Compound & Space group & Case & Functional & Remark & Result & observed \\
\hline
Pt1 S2 Se2 W1 & C2/m & - & rVV10 & - & E_f -0.3 eV per atom & - \\
As1 S3 Tl3 & R3m & at 0.5 GPa & GGA-PBEsol & - & lattice parameter a 9.390 Å; unit-cell parameter c 6.923 Å; ρ_calc 7.389 g/cc; average nearest-neighbour interatomic distance 2.582 Å; d_min(Tl–first shell) 3.001 Å; first-shell Tl bond distance (max.) 3.008 Å & As1 S3 Tl3 (ellisite, R3m) at ambient pressure: a = 9.571, c = 6.989 Å (hexagonal axes, X-ray diffraction), density = 7.04 g/cm³ (X-ray density, X-ray diffraction) \\
Nb2 O10 Ta1 V1 & Pm & - & GGA-PBE & doubtful & effective mass of electrons 2.68 m_e & - \\
4H-ZnS & P63mc & +1.6% biaxial strain in the (0001) plane & GGA-PBEsol & - & strain energy per atom 4.411 meV atom⁻¹; direction-averaged in-plane stress σip (positive for tension) 2.412 GPa & - \\
As1 In4 Sb3 & P3m1 & - & PBE+D3(BJ) & - & electronic density of states near the Fermi level (within about 0.2 eV) 0.041 states/eV per atom & - \\
Ca1 Cl2 & Fm-3m & +3.38% shear strain between [110] and [001] & revPBE & - & strain energy per atom 0.457 meV atom⁻¹; σ_shear 0.127 GPa & - \\
Li4 N2 Sr1 & I41/amd & -1.5% biaxial strain in the (001) plane & revPBE & - & calculated minimum direct energy gap 1.331 eV & - \\
YNdO3 & P3m1 & - & MACE-MPA-0 (machine-learned potential) & - & lowest ω_opt(Γ) (< 0 if imaginary) 111.9 cm^-1 & - \\
Al3 Ga1 P4 & P-43m & -0.75% uniaxial strain along [001] & SCAN & - & calculated minimum direct energy gap 1.857 eV & - \\
O4 Ti1 Zr1 & Cm & -1.6% uniaxial strain along [010] & rigid-ion Morse (force field) & - & strain energy per atom 2.895 meV atom⁻¹; σ_uniaxial (tensile > 0) -4.083 GPa & - \\
beta-LiAl & Fd-3m & - & revPBE & - & lowest ω_opt(Γ) (< 0 if imaginary) 269.2 cm^-1 & - \\
Ir2GaPb & P-6m2 & - & PET-OMAD-S (machine-learned potential) & - & polycrystalline shear modulus in the Voigt-Reuss-Hill approximation 33.09 GPa; Young's modulus (Voigt–Reuss–Hill average) 92.52 GPa; elastic stiffness constant C11 156.2 GPa; elastic stiffness constant C12 138.1 GPa; elastic stiffness constant C13 137.3 GPa; elastic stiffness constant C33 261.4 GPa & - \\
InB2Sb2As & P3m1 & at 6 GPa & r²SCAN & - & mean atomic volume 20 Å³ per atom & - \\
Mg2 S1 Te1 & P4/mmm & - & r²SCAN & - & effective mass of electrons 0.28 m_e & - \\
Nb1 W1 & Pm-3m & - & MACE-MPA-0 (machine-learned potential) & - & E_f 0.0 eV per atom & - \\
Li1 Pt7 & Fm-3m & - & PET-OMAD-S (machine-learned potential) & - & polycrystalline shear modulus in the Voigt-Reuss-Hill approximation 85.16 GPa; Young's modulus (Voigt–Reuss–Hill average) 227.3 GPa; elastic stiffness constant C11 307.9 GPa; elastic stiffness constant C12 189.6 GPa; elastic stiffness constant C44 108.7 GPa; ν_VRH 0.335 & - \\